{"formula": "zircon-type HfSiO4", "case": "Hf monovacancy paired with a substitutional F impurity at the O site, charge -1, atom: O with 1 O at 1.49 Å and 1 Si at 1.70 Å, 1.9 Å from the defect", "xc": "PBEsol ΔSCF on r²SCAN geometries", "remark": "such values missed their lab check; less sure, as charge may have moved towards the hole", "ΔBE(O 1s) vs. defect-free bulk [eV]": 1.39}
{"formula": "clean Ge(100)-p(2×2) with buckled dimers", "case": "N atom (in C6H18N3Ti; bonded to 2 C and Ti, and to Ge of the surface) of the adsorbed product of the step Ti(NMe2)4 → Ti(NMe2)3* + NMe2*, 0.78 nm⁻² coverage", "xc": "HSE06 ΔSCF on r²SCAN+rVV10 geometries", "remark": "its lab check passed, but had no case like this; the product may have lower forms", "N 1s BE (vs. E_vac of the adsorbate-free surface, one-point calibration to experiment) [eV]": 403.91}